## orthorhombic cesium calcium bromide (CsCaBr₃) in Cmcm, (100) slab, slab thickness = 8.6 Å
vdW-DF3-opt1 results
electron affinity χ: 2.6 eV

## rhombohedral Hf1 S6 Sn1 Ti1 in R3, two-dimensional structure, 2L
HSE06+D3(BJ) results
remark: doubtful: the cells may differ in a second way, such as a distortion that only some of them made, so their differences needn't come from the stated change
electron affinity χ: 5.8 eV

## orthorhombic Al2 As1 In1 Sb2 in Imm2, (100) slab, slab thickness = 10.8 Å
SG4 results
electron affinity χ: 4.2 eV

## trigonal Ba2 F6 Mg1 in P3̄m1, (101̄0) slab, slab thickness = 19.9 Å
PBEsol results
electron affinity χ: 0.7 eV

## monoclinic Ge3 Ni2 O8 in C2/m, (110) slab, slab thickness = 14.6 Å
PBEsol results
electron affinity χ: 5.7 eV

## CdS in P42/mnm, (110) surface, 12.5 Å film
N12-SX results
electron affinity χ: 4.7 eV
measured: CdS (P63mc): electron affinity 4.5 eV (n-type)

## hexagonal Al2 As3 Ga1 in P6₃mc, (101̄0) slab, slab thickness = 3.5 Å
HSE06 results
electron affinity χ: 3.1 eV

## monoclinic silver antimony sulfide (AgSbS₂) in P2/c, (001) slab, slab thickness = 10.8 Å
HSE06 results
electron affinity χ: 3.8 eV

## monoclinic Ge1 O3 Sn1 in P2₁/c, two-dimensional structure, 1L nanosheet
vdW-DF3-opt2 results
electron affinity χ: 3.8 eV

## rhombohedral Cs1 Rh1 Se2 in R3m, (112̄0) slab, slab thickness = 7.8 Å
SCAN results
electron affinity χ: 2.5 eV

## tetragonal ordered K₀.₂Na₀.₈I in I4/mmm, (110) slab, slab thickness = 9.8 Å
HSEsol results
electron affinity χ: 1.9 eV

## orthorhombic Ca1 Mn1 O1 S1 in Cmc2₁, (100) slab, slab thickness = 5.6 Å
HSE06 results
remark: not the ground state
electron affinity χ: 2.4 eV

## RbCa2Cl5 in Immm, (100) surface, 6.3 Å film
r2SCAN results
electron affinity χ: 1.9 eV

## cotunnite-type europium(II) chloride, (010) slab, slab thickness = 8.8 Å
PBEsol results
electron affinity χ: 2.5 eV

## trigonal Bi2 Ge2 S5 in P3̄m1, two-dimensional structure, 1L nanosheet
HSE06 results
electron affinity χ: 5.0 eV

## monoclinic Ag2 Cd1 Ge1 Se1 Te3 in Cm, (010) slab, slab thickness = 4.4 Å
PBEsol+D3 results
electron affinity χ: 3.8 eV